When an arsenic–gallium divacancy (VAs–VGa) in GaAs is calculated with HSE, the net spin moment at charge +1 is 1 μB, the net spin moment at charge 0 is 0 μB and the net spin moment at charge -2 is 0 μB.